Simulation summary

| crystal | space group | case | functional | remark | result |
|---|---|---|---|---|---|
| Cu3Au-type Mg3In | - | geometry optimized at the r²SCAN level | HSE06 + Boltzmann transport with a constant relaxation time | the same calculation in r2SCAN missed its lab check on Hall coefficients for a constant mean free path; the mean Hall coefficient's sign depends on the scattering that is assumed | initial slope dρ_H/dB of the ordinary Hall resistivity at 295 K (negative if electron-like) 0.185 ×10⁻¹⁰ m³/C |
| delta-Pd2Al3 | - | geometry optimized at the r²SCAN level | HSE06 + Boltzmann transport with a constant relaxation time | the same calculation in r2SCAN missed its lab check on Hall coefficients for a constant mean free path | ordinary low-field Hall coefficient RH for B ∥ a at 295 K (negative for electrons) 2.65 ×10⁻¹⁰ m³/C; 295 K low-field ordinary Hall coefficient (B along c, electrons negative, holes positive) 3.74 ×10⁻¹⁰ m³/C; ordinary ⟨RH⟩ (295 K, B → 0, orientation average) 3.02 ×10⁻¹⁰ m³/C |
| BaAl2Si2 | No. 62 | r2SCAN cell and atomic positions, with c > a > b | r2SCAN + spin-orbit coupling + Boltzmann transport with a constant mean free path | the same calculation in r2SCAN missed its lab check; its Fermi surface is small, so slight doping could change this greatly; the mean Hall coefficient's sign depends on the scattering that is assumed; so anisotropic that a polycrystal's value can lie far from the mean | ordinary low-field Hall coefficient RH for B ∥ a at 295 K (negative for electrons) 108 ×10⁻¹⁰ m³/C; 295 K ordinary Hall coeff. (low field, B along b, − for electrons, + for holes) 32.5 ×10⁻¹⁰ m³/C; 295 K low-field ordinary Hall coefficient (B along c, electrons negative, holes positive) -44.3 ×10⁻¹⁰ m³/C; ordinary ⟨RH⟩ (295 K, B → 0, orientation average) 32.1 ×10⁻¹⁰ m³/C |
| fluorite-type NbH2 | - | geometry optimized at the r²SCAN level | r2SCAN + Boltzmann transport with a constant mean free path | this method missed its lab check | initial slope dρ_H/dB of the ordinary Hall resistivity at 295 K (negative if electron-like) -1.36 ×10⁻¹⁰ m³/C |
| In4PbBi3 | No. 140 | geometry optimized at the r²SCAN level | r2SCAN + spin-orbit coupling + Boltzmann transport with a constant relaxation time | the same calculation in r2SCAN missed its lab check on Hall coefficients for a constant mean free path; without dispersion, so weakly bound layers or chains may lie too far apart; so anisotropic that a polycrystal's value can lie far from the mean | ordinary low-field Hall coefficient RH for B ∥ a at 295 K (negative for electrons) 5.51 ×10⁻¹⁰ m³/C; 295 K low-field ordinary Hall coefficient (B along c, electrons negative, holes positive) 2.24 ×10⁻¹⁰ m³/C; ordinary ⟨RH⟩ (295 K, B → 0, orientation average) 4.42 ×10⁻¹⁰ m³/C |
| LuB2C2 | P4/mbm | r2SCAN structure | PBEsol + Boltzmann transport with a constant mean free path | the same calculation in r2SCAN missed its lab check | ordinary low-field Hall coefficient RH for B ∥ a at 295 K (negative for electrons) -3.18 ×10⁻¹⁰ m³/C; 295 K low-field ordinary Hall coefficient (B along c, electrons negative, holes positive) -1.52 ×10⁻¹⁰ m³/C; ordinary ⟨RH⟩ (295 K, B → 0, orientation average) -2.63 ×10⁻¹⁰ m³/C |
| LaAuBi2 | No. 129 | geometry optimized at the r²SCAN level | r2SCAN + spin-orbit coupling + Boltzmann transport with a constant relaxation time | the same calculation in r2SCAN missed its lab check on Hall coefficients for a constant mean free path; without dispersion, so weakly bound layers or chains may lie too far apart; may not be converged; so anisotropic that a polycrystal's value can lie far from the mean | ordinary low-field Hall coefficient RH for B ∥ a at 295 K (negative for electrons) -32.8 ×10⁻¹⁰ m³/C; 295 K low-field ordinary Hall coefficient (B along c, electrons negative, holes positive) -14.5 ×10⁻¹⁰ m³/C; ordinary ⟨RH⟩ (295 K, B → 0, orientation average) -26.7 ×10⁻¹⁰ m³/C |
| Mg2Ga | No. 190 | geometry optimized at the r²SCAN level | PBEsol + Boltzmann transport with a constant mean free path | the same calculation in r2SCAN missed its lab check | ordinary low-field Hall coefficient RH for B ∥ a at 295 K (negative for electrons) 1.35 ×10⁻¹⁰ m³/C; 295 K low-field ordinary Hall coefficient (B along c, electrons negative, holes positive) 0.034 ×10⁻¹⁰ m³/C; ordinary ⟨RH⟩ (295 K, B → 0, orientation average) 0.912 ×10⁻¹⁰ m³/C |
| rocksalt ScSe | No. 225 | - | PBEsol + Boltzmann transport with electron-phonon scattering | the same calculation in r2SCAN missed its lab check on Hall coefficients for a constant mean free path; the lattice has imaginary phonons at 295 K in one or more functionals | initial slope dρ_H/dB of the ordinary Hall resistivity at 295 K (negative if electron-like) -1.78 ×10⁻¹⁰ m³/C; lattice-scattering-limited Hall mobility at 295 K 4.1 cm²/Vs |
| body-centered cubic Tl | - | geometry optimized at the r²SCAN level | r2SCAN + Boltzmann transport with a constant mean free path | this method missed its lab check; the lattice has imaginary phonons at 295 K in one or more functionals; the bands' parts of the mean Hall coefficient nearly cancel, so unequal scattering could change even its sign | initial slope dρ_H/dB of the ordinary Hall resistivity at 295 K (negative if electron-like) -0.369 ×10⁻¹⁰ m³/C |
| TaOsTe4 | No. 31 | r2SCAN-relaxed structure, a < b < c | r2SCAN + Boltzmann transport with a constant mean free path | this method missed its lab check; without dispersion, so weakly bound layers or chains may lie too far apart; so anisotropic that a polycrystal's value can lie far from the mean | ordinary low-field Hall coefficient RH for B ∥ a at 295 K (negative for electrons) 43.7 ×10⁻¹⁰ m³/C; 295 K ordinary Hall coeff. (low field, B along b, − for electrons, + for holes) 12.6 ×10⁻¹⁰ m³/C; 295 K low-field ordinary Hall coefficient (B along c, electrons negative, holes positive) 5.56 ×10⁻¹⁰ m³/C; ordinary ⟨RH⟩ (295 K, B → 0, orientation average) 20.6 ×10⁻¹⁰ m³/C |
| HfBe5 | No. 191 | geometry optimized at the r²SCAN level | PBEsol + Boltzmann transport with a constant relaxation time | the same calculation in r2SCAN missed its lab check on Hall coefficients for a constant mean free path | ordinary low-field Hall coefficient RH for B ∥ a at 295 K (negative for electrons) 6.96 ×10⁻¹⁰ m³/C; 295 K low-field ordinary Hall coefficient (B along c, electrons negative, holes positive) 10.1 ×10⁻¹⁰ m³/C; ordinary ⟨RH⟩ (295 K, B → 0, orientation average) 8.02 ×10⁻¹⁰ m³/C |